Simulation summary

With DD-PBE0, we obtain for an interstitial O2 molecule in amorphous InGaZnO4 of low density (4.75 g/cm³) (at a site beside a void where it rests at charge 0 as a triplet O2 molecule, with O bonded to no metal, and O bonded to no metal) (remark: a learned potential made the glass; not checked against measurements, and a related check on crystals missed; one site in one model) a (0/-) acceptor level below the conduction band of 0.99 eV.